Simulation summary

Q: What does binary-encounter-Bethe (BEB) theory on G0W0 levels//ωB97X-D3(BJ) give for gaseous Zn(SiMe3) (name: (trimethylsilyl)zinc) (remark: not checked against measurements)?
A: The Maxwellian EII rate coefficient at kT_e = 2 eV is 1.4e-15 m³/s, the Maxwellian EII rate coefficient at kT_e = 3 eV is 7e-15 m³/s, the Maxwellian EII rate coefficient at kT_e = 5 eV is 3.3e-14 m³/s and the Maxwellian EII rate coefficient at kT_e = 10 eV is 1.4e-13 m³/s.

Q: What does r2SCAN+rVV10 with PBEsol's Born charges and ε∞ give for perovskite SrHfO3 with 1 In for Hf and 1 F for O in 8 formula units (lowest arrangement found, stress-free, space group P1, pseudocubic axes a ≤ b ≤ c, single domain at 0 K and fixed strain) (remark: this method missed its lab check)?
A: The average static permittivity ⟨ε$_s$⟩ is 24.6, the static dielectric constant along a is 23.6, the static permittivity in the b direction is 23.7 and the c-axis static dielectric constant is 26.5.

Q: What does optB88-vdW on rev-vdW-DF2 geometries give for an ordered monolayer of the carboxylic acid C5H10O2 (R-COOH → RCOO* + ½ H2, R = butyl) on bare Pt(111) surface (coverage 3.75 molecules nm⁻², 1 per surface cell) (remark: not checked against measurements; noisy by about 0.05 eV)?
A: The surface work function prior to functionalisation is 6.00 eV.

Task: estimate the BEEF-vdW on rev-vdW-DF2 geometries result for an ordered monolayer of the carboxylic acid C12H25NO2 (R-COOH → RCOO* + H*, R = 11-aminoundecyl, H* on a surface anion) on bare m-WO$_3$(001) surface (coverage 3.69 molecules nm⁻², 2 per surface cell) (remark: this kind of calculation missed its lab check; such changes were mostly too negative; protons moved, so the layer isn't quite the equation's product).
Answer: ΔΦ (vacuum level shift, no band bending) -1.81 eV

Q: What does DD-PBE0 on HSE06 geometries give for the Zr$_{\mathrm{La}}$–Hf$_{\mathrm{La}}$ pair in hexagonal lanthana (space group P-3m1) (charge +1, spin 1/2, about Cs symmetry, nucleus: Zr with 5 O at 2.05 to 2.16 Å, part of the defect and with the most spin) (remark: this charge is never the stable one; the isotropic part is numerically unsure by about 3 MHz; the isotropic part lacks core polarization)?
A: The ⁹¹Zr isotropic hyperfine coupling constant is -4.33 MHz.

Q: What does ωB97M-V/SMD//B3LYP-D4 give for the first TS of Si-N cleavage (SiCN cluster model Si(OH)$_3$-NHSi(CH$_3$)$_3$, etchant HF with H$_3$O⁺, aqueous) (3 further explicit waters, etchant at 1 mol/L, its parts already together, associative path; at this point: Si-F forms)?
A: The Wiberg bond index of the Si–N bond to the leaving group is 0.54, the IAO charge on the central Si atom is 1.90 e, the leaving-nitrogen IAO charge is -0.93 e and the Si-F Wiberg bond order (forming bond) is 0.17.

Task: estimate the PW6B95-D3(BJ)//ωB97X-D3(BJ) result for the reactant complex of the gas-phase abstraction Ru(MeCp)2 + Cl → Ru(cyclo[C(CH2)CHCHCHCH])(MeCp) + HCl (doublet spin state) (remark: not checked against measurements).
Answer: ΔH_298 with respect to the isolated reactants -113.1 kJ mol⁻¹

Task: estimate the rev-vdW-DF2 result for an ordered monolayer of the phosphonic acid C6H6F9O3P (R-PO(OH)2 → RPO3H* + ½ H2, R = 1H,1H,2H,2H-perfluorohexyl) on bare Ru(0001) surface (coverage 2.65 molecules nm⁻², 1 per surface cell).
Answer: number of gauche defects in the chains 0 per cell, average number of bonds between adsorbate and surface, N$_b$ 3 per molecule and average length of the bonds between the molecule's oxygen and surface ruthenium 2.23 Å

Q: What does rev-vdW-DF2 give for the band of the rock of CH3 bonded to Si (mixed with the antisymmetric Si-C stretch of CH3 bonded to Si; the 2nd highest in wavenumber of 3 such; 2 modes per cell) at the reacting site before the step SiMe3* → SiMe2* + Me* (earlier: SiMe3(NMe2) dissociates at its bond to NMe2) on clean Ir(111) surface (slab model with a cell area of 1.0 nm²) (remark: not checked against measurements)?
A: The infrared intensity per cell for polarization perpendicular to the surface is 0.1 km/mol.

Task: estimate the DFT (r2SCAN) result for a Ga atom (bonded to 4 O; 2.74 Å from the defect) at interstitial H (charge -1; as a hydroxyl; nearest metals Zn at 2.6 Å, Zn at 2.6 Å, In at 2.6 Å, In at 2.6 Å and Ga at 2.7 Å) in amorphous In-Ga-Zn oxide (In:Ga:Zn = 5:1:3) (remark: such values missed their lab check; a learned potential made the glass; metals trap two of the electrons, and in HSE06 such forms are almost never as stable as charge +1; includes a lasting rearrangement of the glass).
Answer: ⁷¹Ga NMR quadrupolar coupling parameter C_Q -7.8 MHz and quadrupolar asymmetry parameter η$_Q$ 0.69

Task: estimate the LAK on r2SCAN geometries result for a Ga atom (bonded to 4 O; 3.61 Å from the defect) at an O vacancy holding two H (charge 0; as two H on metals; the missing O was bonded to 2 In, 1 Ga and 1 Zn; nearest metals In at 2.0 Å, Ga at 2.3 Å, Zn at 2.6 Å, In at 2.6 Å and Zn at 3.5 Å) in amorphous InGaZnO4 of low density (4.75 g/cm³) (remark: such values missed their lab check; a learned potential made the glass; includes a lasting rearrangement of the glass).
Answer: ⁷¹Ga NMR quadrupolar coupling parameter C_Q 22.9 MHz

Task: estimate the HSE06 + transition-state theory with a kT/h prefactor result for a near-interface Si dangling bond with two O and one Si back-bonds at SiO$_2$ on Si(111) (1.4 Å into the amorphous SiO2 from interface 1, total charge +1, reaction: Si-H + H in a bond of the channel → bare Si + H2) (remark: one path at one site in one model; the reactants have a lower arrangement; this method missed its lab check).
Answer: log10(k$_f$/s⁻¹) with zero-point energy correction at 125 °C -1.3 and log10(k$_f$/s⁻¹) with zero-point energy correction at 400 °C 4.8

Q: What does DD-PBE0 on r2SCAN geometries give for interstitial Ni in amorphous TiSi$_2$O$_6$ (E$_F$ = E$_g$/2 above the VBM) (remark: not checked against measurements; a learned potential made the glass)?
A: The charge state with the lowest formation energy is 2 e.

Q: What does HISS give for an O vacancy near the interface of Al2SiO5 on GaN(0001) (3.7 Å into the amorphous Al2SiO5 from interface 2, the N face, (000-1), of GaN against Al2SiO5, at a site bonded to 1 Al + 1 Si) (remark: one site in one model; shallow levels aren't counted; includes a wider rearrangement of the stack; a lower structure may be missing)?
A: The charge state with minimum formation energy at the GaN VBM is 2 e and the stable charge state at the CBM of GaN is 0.00 e.

Task: estimate the PBEsol on HSE06 geometries result for Sc$_{\mathrm{C}}$ in diamond (carbon) (charge 0, spin 1/2, about Cs symmetry, nucleus: Sc with 12 C at 1.86 to 2.64 Å, part of the defect, 1.86 Å from the atom with the most spin).
Answer: N↑ − N↓ in the atom's Voronoi cell 0.149 electrons

Task: estimate the PBEsol ΔSCF on r2SCAN+rVV10 geometries result for a surface Al atom (bonded to 5 O; 1.4 Å below the adsorbate-free surface's top heavy atom; one of 2 alike) beside reacted TaBr5 (turned into Br5HOTa (with OH from the slab, with no bond to the surface)) on hydroxylated α-Al$_2$O$_3$(0001) surface with 15.3 bridging OH groups per nm² (0.73 nm⁻² coverage) (remark: its lab check passed, but had no case like this; its calibration, in a metal, may not carry over; other products may be lower).
Answer: binding energy E$_b$ of the aluminum 2p3/2 level with respect to the vacuum level of the surface without adsorbates (calibrated to one measured line) 77.70 eV

Q: What does hybrid DFT (HSE06) give for the Li$_{\mathrm{i}}$–N$_{\mathrm{O}}$ pair in monoclinic hafnia (charge +1, spin 1/2, on the O site with 3 Hf at a mean 2.08 Å, about C1 symmetry, nucleus: Hf with 6 O at 2.05 to 2.24 Å and 1 N at 2.14 Å, 2.14 Å from the atom with the most spin) (remark: this charge is never the stable one; the isotropic part lacks core polarization)?
A: The isotropic hyperfine coupling constant of ¹⁷⁷Hf is -12.2 MHz and the dipolar ¹⁷⁷Hf hyperfine coupling constant T (A∥ = a$_{iso}$ + 2T) is 1.59 MHz.

Q: What does RPBE//rev-vdW-DF2 give for the elementary step MoCl$_5$* → MoCl$_4$* + Cl* on Al-covered Mo(321) with 5.4 preadsorbed Al atoms per nm² (periodic surface cell of 1.11 square nanometres) (remark: the top lies below the separated reactants or products)?
A: The apparent activation energy relative to the gas-phase reactant is -3.02 eV.

Q: What does HSE06 on r2SCAN geometries give for an O atom (bonded to 2 In and 1 Zn; 3.28 Å from the defect) at an O vacancy holding one H (charge +1; as H on metal; the missing O was bonded to 3 In; nearest metals In at 2.1 Å, In at 2.3 Å, In at 2.5 Å, In at 3.1 Å and In at 3.2 Å) in amorphous mixed oxide of indium, gallium and zinc in the atomic proportions 4:1:1 (remark: such values missed their lab check; a learned potential made the glass)?
A: The oxygen-17 quadrupolar coupling C_Q is 4.45 MHz.

Task: estimate the B2GP-PLYP-D3(BJ)//ωB97X-D3(BJ) result for gaseous Cr(CO)4(CNMe)⁺ (quartet, cation of: tetracarbonyl(methyl isocyanide)chromium) (remark: a ground state's spin is unsure; spin-contaminated).
Answer: electronic spin-state splitting E$_{doublet}$ − E$_{quartet}$ -0.39 eV

Task: estimate the HISS + transition-state theory with r2SCAN prefactors result for Cl interstitial in amorphous In-Ga-Zn-O (In:Ga:Zn = 3:1:1) (averaged over sites) (remark: a learned potential made the glass; not checked against measurements; a lower hop is often missed; one hop doesn't show how mobile it is).
Answer: log10 of the lowest-barrier hop rate per second, charge -1, Cl moving to another site, at 100 °C -0.6, log10 of the lowest-barrier hop rate per second, charge -1, Cl moving to another site, at 250 °C 3.2 and log10 of the lowest-barrier hop rate per second, charge -1, Cl moving to another site, at 400 °C 5.3

Task: estimate the B3LYP-D4/C-PCM result for the second transition state in the aqueous cleavage of the Si-O bond of SiF3-OZr(OH)3 (a cluster model of a silicate of Zr) by OH⁻ (3 further explicit waters, etchant at 1 mol/L, associative path; at this point: 2 H transfers).
Answer: length of the Si–O bond to the leaving group 1.651 Å and magnitude of the imaginary frequency ν‡ 1002 1/cm

Q: What does HSE06 on r2SCAN geometries give for a Ga atom (bonded to 4 O; 2.64 Å from the defect) at an O vacancy holding one H (charge -1; as H on metal; the missing O was bonded to 3 Ga; nearest metals Ga at 1.8 Å, Ga at 1.8 Å, Ga at 2.0 Å, Ga at 3.3 Å and Ga at 3.6 Å) in amorphous indium gallium oxide with an atomic In:Ga ratio of 1:5 (remark: such values missed their lab check; a learned potential made the glass; metals trap two of the electrons, and in HSE06 such forms are almost never as stable as charge +1)?
A: The ⁷¹Ga NMR quadrupolar coupling parameter C_Q is 12.0 MHz.

Task: estimate the LAK on r2SCAN geometries result for α-Ga2O3 (R-3c) with Mo on 3.12% of the Ga sites (1.3×10²¹ cm⁻³) (periodic array of neutral dopants, at the undoped r2SCAN lattice, no spin-orbit coupling) (remark: not checked against measurements; other states lie between the host-like edges).
Answer: calculated E$_g$(doped) − E$_g$(undoped), taken between host-like band edges 0.136 eV

Q: What does DFT (r2SCAN) give for Pt$_{\mathrm{Zr}}$ in monoclinic zirconium dioxide (space group P2$_1$/c) (overall spin moment 1 μB when the defect charge is +1, 0 μB when it is 0)?
A: The configuration coordinate displacement ΔQ for the +1/0 transition is 1.45 amu^½ Å and the maximum displacement of any atom between the q = +1 and q = 0 geometries is 0.09 Å.

Q: What does PBEsol with a finer k-mesh on r2SCAN+rVV10 geometries give for a ferroelectric o-phase (Pca21) Hf$_{0.5}$Zr$_{0.5}$O$_2$ (001) layer between two grounded V (110) contacts (8 cation planes thick, ordered alloy, bcc V strained to fit the film, abrupt single-domain model, polarization counted from cubic fluorite, polarized from bottom to top, with one O moved from the film's outermost layer into the electrode at the top interface, one per 79 Å², neutral cell) (remark: the same calculation in r2SCAN+rVV10 missed its lab check)?
A: The film-to-electrode O transfer energy ΔE is 0.26 eV.

Task: estimate the RPBE//rev-vdW-DF2 result for the reaction Ru(Me-amd)2(CO)2* → Ru(Me-amd)(CO)2* + Me-amd* on Al-terminated RuAl(100) precovered with 1.9 Me-amd per nm² (1.61 nm² cell, Me-amd: N,N'-dimethylacetamidinate) (remark: any barrier to entering the layer is left out; DFT didn't follow the whole path).
Answer: apparent activation energy relative to the gas-phase reactant 1.85 eV

Q: What does DD-PBE0 on HSE06 geometries give for Mg$_{\mathrm{Ge}}$ in α-quartz germania (charge -1, spin 1/2, about C2 symmetry, nucleus: O with 1 Ge at 1.74 Å and 1 Mg at 1.96 Å, with the most spin, mean of 2 alike)?
A: The isotropic part of the ¹⁷O hyperfine tensor is -46.1 MHz, the ¹⁷O anisotropic HFCC A$_{aniso}$ (A∥ = A$_{iso}$ + 2A_aniso) is -77.6 MHz, the oxygen-17 quadrupole coupling constant (QCC) is 8.34 MHz and the N↑ − N↓ in the atom's Voronoi cell is 0.495 electrons.

Task: estimate the rev-vdW-DF2//r2SCAN+rVV10 result for the reaction Hf(HCOO)2* + F* + HCOOH(g) → Hf(HCOO)3* + HF(g) at a top Hf atom (originally bonded to 6 F; already out on the surface, 6.3 Å from its lattice site) on fluorinated monoclinic HfO2(-111), with 18.3 F per nm² (in a rebuilt form of the surface, 1.31 nm² cell) (remark: not checked against measurements; includes a rearrangement of the surface; the surface has many rebuilt forms, and lower ones may exist; the surface is metastable, as it has a lower form).
Answer: ΔE$_{rxn}$ for the ligand-uptake step 0.10 eV

Q: What does PBEsol on r2SCAN geometries give for vacancy-mediated Ca diffusion in diniobium nitride (space group P-31m) (Nb-site substitutional–vacancy pair, vacancy also on the Nb site) (remark: the same calculation in r2SCAN missed its lab check)?
A: The activation energy of diffusion at a fixed vacancy concentration is 3.27 eV.

Task: estimate the RPBE ΔSCF on r2SCAN+rVV10 geometries result for a C atom (in C2H5; bonded to 3 H and C) of reacted GaEt3 (split into C4H10Ga (on Al) and C2H5 (on Al)) on clean Al(111) surface (0.91 nm⁻² coverage) (remark: not checked against measurements; other products may be lower).
Answer: C 1s CLS (reference: C bonded to 3 H and C in gas-phase Et3Ga, work function φ of the adsorbate-free surface added) -1.85 eV

Task: estimate the DFT (r2SCAN) result for AlN (space group P63mc) doped with 1.3×10²¹ cm⁻³ In (2.78% of the Al sublattice) (periodic neutral impurities, r2SCAN lattice of the undoped host, spin-orbit coupling neglected) (remark: not checked against measurements).
Answer: free-carrier-to-dopant ratio n$_{free}$/N$_{dop}$ (carriers in host bands) 0.00